DFT results

rev-vdW-DF2 gives solid Al(NMe3)2Cl2H (molecular crystal, space group Pnma, 4 formula units per primitive cell) an average Al–Cl bond length of 2.215 Å, an average Al–N bond length of 2.160 Å, a nearest Cl–H distance between neighboring molecules of 2.83 Å, a shortest H···H contact between neighboring molecules of 2.31 Å, a nearest Cl–C distance between neighboring molecules of 3.58 Å and a nearest Al–C distance between neighboring molecules of 4.34 Å.